Simulation summary

Q: What does HSE06 (VASP, on relaxed structures) give for Si hopping along O-Si⁴⁺-O in amorphous SiO2, model C (around 33: Si-O-Si 126° and 155°)?
A: The net energy change on hopping is 0.190 eV.